Simulation summary

Within DFT-PBEsol, Mg4S3O5 (R3) (remark: doubtful) is found to have an electron effective mass m* of 1.26 m₀.
LaAs2O4Br (P4/mmm) was studied in DFT-PBEsol, where its electron effective mass m* equals 0.17 m₀.
Within HISS, InScAl2Sb4 (I-4) is found to have an electron effective mass m* of 0.34 m₀.
Within optB88-vdW, BaPbCl4 (P4/mmm) is found to have an electron effective mass m* of 0.45 m₀.
Sr2ScAuO6 (Fm-3m) was studied in DFT (r2SCAN) (remark: doubtful), where its electron effective mass m* equals 0.52 m₀.
Within DFT (LDA), ordered Mg0.4Zn0.6Se0.4Te0.6 (R3m) is found to have an electron effective mass m* of 0.13 m₀.
Mg2CuAlSe4 (I-42m) was studied in DFT-PBEsol, where its electron effective mass m* equals 0.15 m₀.
Ba2SrMg6N6 (P-31m) was studied in DFT (r2SCAN), where its electron effective mass m* equals 0.52 m₀.
Within DFT-PBEsol, KAuI2 (P63/mmc) is found to have an electron effective mass m* of 0.52 m₀.
K2Ca2SbBi (P4mm) was studied in HISS+SOC, where its electron effective mass m* equals 0.21 m₀.
ordered Ga0.8Al0.2P (I-4m2) was studied in DFT-PBEsol (remark: doubtful), where its electron effective mass m* equals 0.34 m₀.
BeMg3SeTeS2 (Cm) was studied in DFT-PBEsol, where its electron effective mass m* equals 0.25 m₀.
Within TM, LuScIn2N4 (Cmmm) (remark: doubtful: the gap is so narrow that the bands may be inverted) is found to have an electron effective mass m* of 0.06 m₀.
Within WC, KNaLiVS4 (I-4) is found to have an electron effective mass m* of 1.30 m₀.
CsRb2I3 (P-3m1) was studied in DFT (LDA), where its electron effective mass m* equals 0.29 m₀.
Cs2KCo3Se6 (C2/m) was studied in DFT (r2SCAN) (remark: doubtful), where its electron effective mass m* equals 0.43 m₀.
Within HSEsol+SOC, ordered In0.75Al0.25Sb0.5As0.5 (C2) is found to have an electron effective mass m* of 0.05 m₀.
Ca3GeO5 (P-43m) was studied in rVV10, where its electron effective mass m* equals 0.41 m₀.
YGaO2S (P4mm) was studied in DFT (LDA), where its electron effective mass m* equals 0.25 m₀.
Cs4RbCuO2S (P4/mmm) was studied in mBEEF, where its electron effective mass m* equals 0.67 m₀.
Within DFT (r2SCAN), LiTaOsPb (F-43m) is found to have an electron effective mass m* of 0.49 m₀.
Ca3Nb2O8 (C2/m) was studied in vdW-DF-C09 (remark: doubtful: it relaxed to a cell whose proportions differ from the given one's by over 8%), where its electron effective mass m* equals 0.84 m₀.
KLiBe2As2 (P-3m1) was studied in MS0, where its electron effective mass m* equals 0.52 m₀.
Within DFT-PBEsol, PbCd2S3 (Imm2) is found to have an electron effective mass m* of 0.63 m₀.
Y6Al5InO18 (Cm) was studied in DFT-PBEsol, where its electron effective mass m* equals 0.53 m₀.
CsAuTe (Cmcm) was studied in DFT (r2SCAN), where its electron effective mass m* equals 0.47 m₀.
Within r2SCAN+rVV10, CsRbLiSb (P21/m) is found to have an electron effective mass m* of 0.21 m₀.
Within DFT-PBEsol, Cs3RhF6 (R-3) (remark: doubtful) is found to have an electron effective mass m* of 2.12 m₀.
InAsS3 (C2/m) was studied in rVV10 (remark: doubtful), where its electron effective mass m* equals 0.43 m₀.
KLi2SbSe4 (I-42m) was studied in mBEEF, where its electron effective mass m* equals 0.67 m₀.
NaLiMgSe2 (I-4m2) was studied in vdW-DF-cx, where its electron effective mass m* equals 0.21 m₀.
BaPb2V6O18 (C2) was studied in N12, where its electron effective mass m* equals 3.37 m₀.